Simulation summary

TiO₂:Ba,H (rutile, 1 Ba_Ti + 2 H_i in 16 f.u.), lowest-energy config. found, stress = 0, SG P1, ideal rutile axes, a ≤ b by LDA (remark: the same calculation in PBEsol on the r2SCAN+rVV10 structure missed its lab check; the rutile cell is partly reconstructed; the rutile cell can't hold a distortion that may lower it) -> ε_∞,aa 6.64, ε_∞ (E ∥ b) 6.74, cc component of the high-frequency dielectric tensor ε_∞ 7.66
In in place of one Ru atom 0.7 Å below the Ru(10-10) surface, In relaxes off the site by BEEF-vdW on rescaled rev-vdW-DF2 geometries (remark: the same calculation in rev-vdW-DF2 missed its lab check on pure metals) -> E_form(In_Ru) with respect to InH₃(g) − 3/2 H₂(g) and solid Ru -2.77 eV, segregation energy relative to the equivalent site 4.6 Å below the surface (negative if this site is favored) -1.83 eV